| crystal | symmetry | case | theory | result |
|---|---|---|---|---|
| Bi1 Hf2 Na1 O6 | Imm2, orthorhombic | [001] axis strained uniaxially by -1% | GGA-PBEsol | volume 13.0 Å³ per atom |
| Au4 Ga3 Hf4 In1 | P4̄3m, cubic | - | PET-OMAD-S (machine-learned potential) | lowest optical phonon at the zone centre (negative if imaginary) 81.07 cm⁻¹ |